DFT results

crystal	space group	case	theory	remark	result
MgO	Fm-3m	B on Mg's site next to Ti on Mg's site, charge -1, spin 1, about Cs symmetry, nucleus: O with 5 Mg at 1.96 to 2.07 Å, 3.68 Å from the atom with the most spin, mean of 2 alike	DD-PBE0 on HSE06 geometries	-	¹⁷O A_iso -8.56 MHz; anisotropic part b of the ¹⁷O hyperfine interaction (A∥ = a_iso + 2b) -1.68 MHz; ¹⁷O nuclear quadrupole coupling e²Qq/h 1.45 MHz; local spin population from Voronoi analysis 0.020 electrons
corundum (Al2O3)	-	Ir substituting for Al, charge +3, spin 3/2, about C3 symmetry, nucleus: O with 4 Al at 1.78 to 1.99 Å, 3.79 Å from the atom with the most spin, mean of 3 alike	DD-PBE0 on HSE06 geometries	-	¹⁷O A_iso -0.91 MHz; anisotropic part b of the ¹⁷O hyperfine interaction (A∥ = a_iso + 2b) -0.59 MHz; ¹⁷O nuclear quadrupole coupling e²Qq/h 2.24 MHz; local spin population from Voronoi analysis 0.007 electrons
m-ZrO2	-	C substituting for O neighboring Mg substituting for Zr, charge -1, spin 1/2, on the O site with 3 Zr at a mean 2.09 Å, about C1 symmetry, nucleus: O with 4 Zr at 2.15 to 2.29 Å, 4.77 Å from the atom with the most spin	PBEsol on HSE06 geometries	this charge is never the stable one	¹⁷O A_iso -4.42 MHz; anisotropic part b of the ¹⁷O hyperfine interaction (A∥ = a_iso + 2b) -1.26 MHz; ¹⁷O nuclear quadrupole coupling e²Qq/h -0.53 MHz; local spin population from Voronoi analysis 0.008 electrons
baddeleyite-type HfO2	-	F substituting for O neighboring In substituting for Hf, charge -1, spin 1/2, on the O site with 3 Hf at a mean 2.08 Å, about C1 symmetry, nucleus: O with 2 Hf at 1.97 to 2.06 Å and 1 In at 2.16 Å, 2.16 Å from the atom with the most spin	r²SCAN on HSE06 geometries	this charge is never the stable one; in a test radical the isotropic part was over 25% off the all-electron value	¹⁷O A_iso -79.4 MHz; anisotropic part b of the ¹⁷O hyperfine interaction (A∥ = a_iso + 2b) -5.61 MHz
ZnO	-	Mn substituting for Zn, charge 0, spin 5/2, about C3v symmetry, nucleus: O with 3 Zn at 1.96 to 1.97 Å and 1 Mn at 2.03 Å, 2.03 Å from the atom with the most spin, mean of 3 alike	DD-PBE0 on HSE06 geometries	-	¹⁷O A_iso -6.20 MHz; anisotropic part b of the ¹⁷O hyperfine interaction (A∥ = a_iso + 2b) -0.59 MHz; ¹⁷O nuclear quadrupole coupling e²Qq/h 1.39 MHz; local spin population from Voronoi analysis 0.077 electrons
HfZrO4	Pc	F on O's site next to Si on Hf's site, polar orthorhombic phase, Hf and Zr in alternate (001) planes, charge 0, spin 1/2, on the O site with 2 Hf and 1 Zr at a mean 2.11 Å, about C1 symmetry, nucleus: O with 1 Si at 1.70 Å and 2 Zr at 2.11 to 2.26 Å, 1.7 Å from the atom with the most spin	DFT-HSE06	this charge is never the stable one	¹⁷O A_iso -41.4 MHz; anisotropic part b of the ¹⁷O hyperfine interaction (A∥ = a_iso + 2b) -6.10 MHz; ¹⁷O nuclear quadrupole coupling e²Qq/h -3.13 MHz; electric field gradient asymmetry parameter 0.77; local spin population from Voronoi analysis 0.040 electrons; s-orbital spin population in the atom's PAW sphere 0.005 electrons
rutile GeO2	P42/mnm	Hg on Ge's site, charge -1, spin 1/2, about D2h symmetry, nucleus: O with 3 Ge at 1.87 to 1.90 Å, 4.46 Å from the atom with the most spin, mean of 8 alike	DD-PBE0 on HSE06 geometries	-	¹⁷O A_iso -1.91 MHz; anisotropic part b of the ¹⁷O hyperfine interaction (A∥ = a_iso + 2b) -1.47 MHz; ¹⁷O nuclear quadrupole coupling e²Qq/h 8.05 MHz; local spin population from Voronoi analysis 0.007 electrons
alpha-quartz SiO2	P3_221	Tc substituting for Si, charge 0, spin 1/2, about C2 symmetry, nucleus: O with 2 Si at 1.62 Å, 3.5 Å from the atom with the most spin, mean of 2 alike	r²SCAN on HSE06 geometries	the ground state is unsure; in a test radical the isotropic part was over 25% off the all-electron value	¹⁷O A_iso -0.33 MHz; anisotropic part b of the ¹⁷O hyperfine interaction (A∥ = a_iso + 2b) -0.33 MHz
HfSiO4	I41/amd	P on Si's site next to P on Si's site, charge +1, spin 1/2, about C1 symmetry, nucleus: O with 1 P at 1.68 Å and 2 Hf at 2.11 to 2.19 Å, 1.68 Å from the atom with the most spin	DFT-HSE06	this charge is never the stable one	¹⁷O A_iso -152 MHz; anisotropic part b of the ¹⁷O hyperfine interaction (A∥ = a_iso + 2b) -27.6 MHz; ¹⁷O nuclear quadrupole coupling e²Qq/h -4.25 MHz; electric field gradient asymmetry parameter 0.61; local spin population from Voronoi analysis 0.173 electrons; s-orbital spin population in the atom's PAW sphere 0.017 electrons
rutile TiO2	P4_2/mnm	W substituting for Ti, charge 0, spin 1, about Cs symmetry, nucleus: O with 2 Ti at 1.95 to 2.00 Å and 1 W at 1.99 Å, 4.6 Å from the atom with the most spin, mean of 2 alike	PBEsol on HSE06 geometries	-	¹⁷O A_iso 1.24 MHz; anisotropic part b of the ¹⁷O hyperfine interaction (A∥ = a_iso + 2b) -2.29 MHz; local spin population from Voronoi analysis 0.035 electrons
beta-Ga2O3	-	Cd substituting for Ga, charge 0, spin 1/2, on the Ga site with 6 O at a mean 2.00 Å, about C1 symmetry, nucleus: O with 2 Ga at 1.88 to 2.02 Å and 1 Cd at 2.17 Å, with the most spin	PBEsol on HSE06 geometries	-	¹⁷O A_iso -18.5 MHz; anisotropic part b of the ¹⁷O hyperfine interaction (A∥ = a_iso + 2b) -50.2 MHz; ¹⁷O nuclear quadrupole coupling e²Qq/h -5.19 MHz; local spin population from Voronoi analysis 0.326 electrons
hexagonal La2O3	P-3m1	Co substituting for La, charge +3, spin 5/2, about Cs symmetry, nucleus: O with 1 Co at 1.80 Å and 3 La at 2.59 to 2.75 Å, 1.8 Å from the atom with the most spin, mean of 2 alike	DFT-HSE06	a lower, rearranged state exists	¹⁷O A_iso -14.1 MHz; anisotropic part b of the ¹⁷O hyperfine interaction (A∥ = a_iso + 2b) 2.34 MHz; ¹⁷O nuclear quadrupole coupling e²Qq/h 2.10 MHz; electric field gradient asymmetry parameter 0.85; local spin population from Voronoi analysis 0.437 electrons; s-orbital spin population in the atom's PAW sphere 0.011 electrons